formula & symmetry & system & functional & remark & isotropic part of the ²⁹Si hyperfine tensor [MHz] & anisotropic part b of the silicon-29 hyperfine interaction (where A∥ = a + 2b) [MHz] \\
\hline
diamond cubic Si & - & Zn at a substitutional site, charge 0, spin 1, about C3v symmetry, nucleus: Si with 3 Si at 2.33 to 2.35 Å and 1 Zn at 2.45 Å, 2.45 Å from the atom with the most spin, mean of 3 alike & HSE06 & the ground state is unsure; sensitive to the k-mesh; the isotropic part lacks core polarization & -39.7 & -15.6 \\
beta-Si$_{3}$N$_{4}$ & P6$_{3}$/m, no. 176 & Si-site Fe, charge -2, spin 2, about Cs symmetry, nucleus: Si with 4 N at 1.65 to 1.76 Å, 3.02 Å from the atom with the most spin, mean of 2 alike & r2SCAN on HSE06 geometries & the isotropic part lacks core polarization & -0.96 & -0.59 \\
sinoite (Si$_{2}$N$_{2}$O) & - & H interstitial paired with O-site F, charge -1, spin 1/2, about Cs symmetry, nucleus: Si with 1 O at 1.64 Å and 3 N at 1.72 to 1.73 Å, 3.07 Å from the atom with the most spin, mean of 2 alike & PBEsol on HSE06 geometries & this charge is never the stable one; the isotropic part lacks core polarization & -25.9 & -1.38 \\
quartz (SiO$_{2}$) & P3$_{2}$21, no. 154 & Ag interstitial, charge +2, spin 1/2, about C2 symmetry, nucleus: Si with 4 O at 1.59 to 1.66 Å, 3.36 Å from the atom with the most spin, mean of 2 alike & DD-PBE0 on HSE06 geometries & the isotropic part lacks core polarization & 2.19 & -0.28 \\
4H-SiC & P6$_{3}$mc, no. 186 & O interstitial paired with C-site F, 4H polytype, charge 0, spin 1/2, on the quasi-cubic site of C, about Cs symmetry, nucleus: Si with 4 C at 1.87 to 1.90 Å, 3.06 Å from the atom with the most spin & PBEsol on HSE06 geometries & probably depends on the cell's size; the isotropic part lacks core polarization & -24.1 & -1.71 \\